Calculated properties

HSE06 on r2SCAN geometries predicts that an O atom (neighbours Zn at 2.05 Å (which has 4 O), In at 2.13 Å (5 O), In at 2.18 Å (5 O), In at 2.27 Å (4 O); 2.99 Å from the defect) at an O vacancy (charge +1; the missing O was bonded to 3 In; nearest metals In at 2.1 Å, In at 2.2 Å, In at 2.3 Å, Zn at 2.9 Å and Ga at 3.4 Å) in amorphous phase of InGaZnO4 (3 K/ps quench) (remark: a learned potential made the glass; this form is never the stable one in HSE06) has a local s spin magnetization inside the PAW sphere of 0.015 electrons and a p spin population ρp inside the atom's PAW sphere of 0.065 electrons.